Within PET-OMAD-S (machine-learned potential), MgHg2S3 in No. 164 is found to have a bulk modulus K of 73 GPa.